- Au$_2$SbSr$_2$ (Immm), (010) face, 9.9 Å film: mBEEF workfunction 3.7 eV
- fct CoPt, Rh$_{\mathrm{Pt}}$, 1 in 16: r²SCAN-L (remark: doubtful: it includes the strain energy of another functional's geometry) ΔE$_{sub}$ 0.3 eV
- Cl$_5$Rb$_2$STa (I4mm), neutral V$_{\mathrm{Cl}}$ (5-fold site), 36-atom cell: r²SCAN0 (remark: doubtful) total magnetic moment per cell 1 Bohr magnetons
- SrCa2Au (P4mm), (110) surface, 8.0 Å film: HSE12s+SOC (remark: doubtful: it includes the strain energy of another functional's geometry) surface energy γ 0.5 J/m^2
- CrFe$_2$Pd$_8$ (C2/m): r2SCAN (remark: not the ground state) N(E) within ~0.4 eV of E$_F$ 0.823 states/eV per atom, electron spin polarization in an energy window around E$_F$ -6.99 %, largest atomic spin magnetic moment 3.543 Bohr magnetons
- PtS$_2$SnTe$_2$ (Imm2), Bi$_{\mathrm{Te}}$ (next to 2 Pt and 1 Sn), 1 in 8: r²SCAN+rVV10 N(E) within ~0.4 eV of E$_F$ 0.242 states/eV per atom
- As$_2$Cs$_4$KNa (P$\bar{6}$m2): HSE06 cell volume per atom 43 Å³ per atom
- HfTiGe2O8 (Cm), neutral Ge interstitial, 36-atom cell: r²SCAN+rVV10 total magnetic moment per cell 2 Bohr magnetons, largest atomic spin magnetic moment 0.638 Bohr magnetons
- Au$_6$CuIn$_4$Pd$_5$ (Fmmm): r2SCAN E$_{form}$ -0.3 eV/atom
- Mn8N (Fm-3m), P substituting for N, 1 in 4: MGGAC N(E) within ~0.4 eV of E$_F$ 0.725 states/eV per atom, electron spin polarization in an energy window around E$_F$ -26.65 %, total magnetic moment per cell 109.7 Bohr magnetons, largest atomic spin magnetic moment 3.821 Bohr magnetons
- Hf5MoFe4 (P4/mmm), (110) surface, 6.6 Å film: HSE06 (remark: doubtful: it includes the strain energy of another functional's geometry) surface energy γ 1.7 J/m^2
- As$_3$PS$_4$Y$_8$ (R$\bar{3}$m), neutral As$_{\mathrm{S}}$ (site 1 of 2), 32-atom cell, from the pure elements: PBEsol defect formation energy 1.1 eV